Computed values

HfTaN2 (P63/mmc) by PBE → crystallographic density Dx 14.35 g/cm³, formation energy with respect to competing phases 121 meV atom⁻¹, cohesive energy per atom 7.55 eV atom⁻¹, N(EF) 0.46 per eV per atom